Simulation summary

At the PBEsol+DMFT at 600 K level, Mn4O7 [R-3] shows a magnetic ions' share of the states at the poorer edge of that gap of 60 %.

According to PBEsol+DMFT at 600 K, Pr2Mn2O3Se2 [I4/mmm] (remark: 4f levels left out) has a magnetic ions' share of the states at the poorer edge of that gap of 26 %.

At the PBEsol+DMFT at 600 K level, monoclinic Fe3Cd2MgO8 [C2/m] (double counting: following, kelvin: 600) shows a magnetic ions' share of the states at the poorer edge of that gap of 8 %.

At the PBEsol+DMFT at 600 K level, ilmenite-type MnGeO3 [R-3] shows a magnetic ions' share of the states at the poorer edge of that gap of 0.0 %.

According to PBEsol+DMFT at 600 K, monoclinic RuCa2O3Cl [Pc] (double counting: following, kelvin: 600) has a magnetic ions' share of the states at the poorer edge of that gap of 0.0 %.

At the PBEsol+DMFT at 600 K level, cubic Cr4CdMgO8 [F-43m] shows a magnetic ions' share of the states at the poorer edge of that gap of 82 %.

According to PBEsol+DMFT at 600 K, monoclinic FeCl2 [C2/m] (double counting: following, kelvin: 600) has a magnetic ions' share of the states at the poorer edge of that gap of 93 %.

According to PBEsol+DMFT at 600 K, Mn2Ga2S5 [P-3m1] (double counting: following, kelvin: 600) has a magnetic ions' share of the states at the poorer edge of that gap of 1 %.